First-principles data

AgAlSiSe4 (I-4) | HSE | B0: 35 GPa
ordered W0.8Mo0.2S1.2Te0.8 (Cm, no. 8) | rVV10 | B0: 46 GPa
Ru3V2Zr (P4/mmm, no. 123) | SevenNet-0 (machine-learned potential) | B0: 208 GPa
ordered YSc2In0.5Ga0.5C (I4/mmm, no. 139) | vdW-DF2 (remark: doubtful: differences from other cells or methods may come from unequal k-meshes, smearings or other settings) | B0: 83 GPa
Ni12Pt2Si7 (P-6, no. 174) | GGA-PBEsol | B0: 221 GPa
AlRh8Mg4Si3 (Pm-3m, no. 221) | GGA-PBEsol | B0: 193 GPa
ordered In0.5Ga0.5Te0.5S2.5 (P1, no. 1) | SevenNet-l3i5+D3(BJ) (machine-learned potential) | B0: 18 GPa
Fe5Cr4 (I4/mmm, no. 139) | GGA-PBEsol | B0: 240 GPa
HgLi2SiSe4 (I-42m, no. 121) | GGA-PBEsol | B0: 38 GPa
BiCaBaBr (R-3m, no. 166) | GGA-PBEsol | B0: 29 GPa
InCu2BaSe4 (I-42m, no. 121) | MACE-MPA-0 (machine-learned potential) | B0: 46 GPa
Li2SiSe2S (Cmc21) | PET-OMat-S+D3(BJ) (machine-learned potential) | B0: 38 GPa